Crystal, Symmetry, System, Method, Remark, Energy of substitution [eV]
BaLa2Te4, Cmcm, "Sb substituting for Te (next to 2 Ba and 2 La), 1 in 16", r²SCAN+D3(BJ)-ATM, doubtful: it includes the strain energy of another functional's geometry, 2.37
NiAuSn6, C2/m, "Pb substituting for Sn (site 3 of 4), 1 in 24", AM05, doubtful: it includes the strain energy of another functional's geometry, 0.32
TiNiAl₅ intermetallic, R3m, "hafnium at the titanium position, 1 of 4 replaced", r2SCAN, -, 0.35
Ti3Ir2In3, P-62m, "Nb substituting for Ti, 1 in 9", r²SCAN+SOC, doubtful: it includes the strain energy of another functional's geometry, 0.88
Ca2Zn3GaGe4, C222, "Cd substituting for Zn (4-fold site), 1 in 9", r2SCAN, -, 0.30
La₂RuNi₃ intermetallic, R3̄m, "yttrium at the lanthanum position, 1 of 8 replaced", r²SCAN-L, doubtful: it includes the strain energy of another functional's geometry, -0.15
barium gold copper arsenide Ba₂Au₃CuAs₄, C222, "cadmium at the gold position (5-fold site), 1 of 9 replaced", vdW-DF-cx, doubtful: it includes the strain energy of another functional's geometry, 0.13
La₂Au₇Al₃ intermetallic, P2/m, "gallium at the aluminum position (next to 2 Al and 6 Au), 1 of 6 replaced", r2SCAN, -, 0.28
Sc₂Hf₂Co₃ intermetallic, R3̄m, "zirconium at the scandium position, 1 of 8 replaced", SevenNet-l3i5 (machine-learned potential), -, 0.18
PuPt5, Cm, "Au substituting for Pt (site 3 of 3), 1 in 30", PBEsol, -, 0.38
indium gallium aluminum nitride In₃GaAl₂N₆, R3, "boron at the gallium position, 1 of 4 replaced", rev-vdW-DF2, doubtful: it includes the strain energy of another functional's geometry, 1.46
GeSi₇, P1, "phosphorus at the silicon position (site 6 of 14), 1 of 28 replaced", LDA, doubtful: it includes the strain energy of another functional's geometry, 0.14